First-principles data

Li2PtIn (space group F-43m) by PBEsol + Boltzmann transport (remark: the same calculation in r2SCAN missed its lab check) -> electron mean free path at 295 K, as ρλ over the phonon-limited resistivity 10.7 nm, current-weighted electron mean free path at 295 K 11.5 nm
N(CH3)2/ZrSi2(021) adlayer (Si-terminated substrate, axes c < a < b), simulation cell of 0.92 nm² in the surface plane by r2SCAN+rVV10//rev-vdW-DF2 (remark: not checked against measurements) -> mean formation energy per adsorbate (1.1 per nm², against CH4(g), NH3(g) and H2(g)) 0.63 eV, mean formation energy per adsorbate (2.2 per nm², against CH4(g), NH3(g) and H2(g)) 1.04 eV, mean formation energy per adsorbate (3.3 per nm², against CH4(g), NH3(g) and H2(g)) 1.21 eV, mean formation energy per adsorbate (4.4 per nm², against CH4(g), NH3(g) and H2(g)) 1.36 eV, mean formation energy per adsorbate (5.5 per nm², against CH4(g), NH3(g) and H2(g)) 1.56 eV